| Compound | System | Theory | Remark | Ge 3d5/2 BE (vs. E$_{vac}$ of the adsorbate-free surface, one-point calibration to experiment) [eV] | Binding energy offset of the germanium 3d5/2 photoemission peak from the substrate's own peak [eV] |
|---|---|---|---|---|---|
| bare Ge(100) p(2×2) surface with tilted dimers | surface Ge atom (bonded to 3 Ge, and to B of the adsorbate; 0.4 Å below the adsorbate-free surface's top heavy atom) beside reacted BCl3 (split into BCl2 (on Ge) and Cl (on Ge)), adsorbate coverage of 0.78 per nm² | HSE06 ΔSCF on r2SCAN+rVV10 geometries | its lab check passed, but had no case like this; a 3p hole stands in for the 3d one; other products may be lower | 33.88 | 0.05 |